BaCaSi (space group Pnma) | r2SCAN meta-GGA | D_calc 3.45 g cm⁻³ | energy relative to the most stable decomposition products -39 meV per atom | crystal binding energy relative to isolated atoms 3.47 eV/atom